YHf₂Cu₆ intermetallic in P6/mmm
functional: r2SCAN
states at the Fermi level per eV per atom of its element (Y 4d): 1.00
states at the Fermi level per eV per atom of its element (Hf 5d): 1.18
states at the Fermi level per eV per atom of its element (Cu 3d): 0.096

Li2CaLuF8 in I-4
functional: r2SCAN
states at the Fermi level per eV per atom of its element (Ca 3d): 0.024
states at the Fermi level per eV per atom of its element (Lu 5d): 0.018
states at the Fermi level per eV per atom of its element (Lu 4f): 1.27
states at the Fermi level per eV per atom of its element (F 2p): 1.00

BiZrS₂ (bismuth zirconium sulfide) in C2/c
functional: r2SCAN
states at the Fermi level per eV per atom of its element (Bi 6s): 0.026
states at the Fermi level per eV per atom of its element (Bi 6p): 0.60
states at the Fermi level per eV per atom of its element (Zr 4d): 0.91
states at the Fermi level per eV per atom of its element (S 3p): 0.11

Y₂AgAl intermetallic in P4/mmm
functional: r2SCAN
states at the Fermi level per eV per atom of its element (Y 4d): 0.75
states at the Fermi level per eV per atom of its element (Ag 4d): 0.071
states at the Fermi level per eV per atom of its element (Al 3p): 0.33

Ba2Ga2Ge2As in C2/m
functional: r2SCAN
states at the Fermi level per eV per atom of its element (As 4p): 0.087

SrMgPt₂Ge₂ (strontium magnesium platinum germanide) in P3̄m1
functional: r2SCAN
states at the Fermi level per eV per atom of its element (Sr 4d): 0.29
states at the Fermi level per eV per atom of its element (Pt 5d): 0.26
states at the Fermi level per eV per atom of its element (Ge 4s): 0.033
states at the Fermi level per eV per atom of its element (Ge 4p): 0.58

Pt₃Au₃Te₈ (platinum gold telluride) in R3̄m
functional: r2SCAN+rVV10
states at the Fermi level per eV per atom of its element (Pt 5d): 0.36
states at the Fermi level per eV per atom of its element (Au 5d): 0.20
states at the Fermi level per eV per atom of its element (Te 5s): 0.036
states at the Fermi level per eV per atom of its element (Te 5p): 0.48

La2RhSe in R-3m
functional: r2SCAN+rVV10
states at the Fermi level per eV per atom of its element (La 5d): 0.82
states at the Fermi level per eV per atom of its element (La 4f): 0.082
states at the Fermi level per eV per atom of its element (Rh 4d): 0.084
states at the Fermi level per eV per atom of its element (Se 4p): 0.15